First-principles data

Compound	Symmetry	Case	Functional	Remark	Highest charge state in which the defect is stable [e]	Minimum stable defect charge q [e]
wurtzite GaN	P63mc	Ge on Ga's site next to interstitial H	hybrid DFT (HSE06)	shallow levels aren't counted	2	0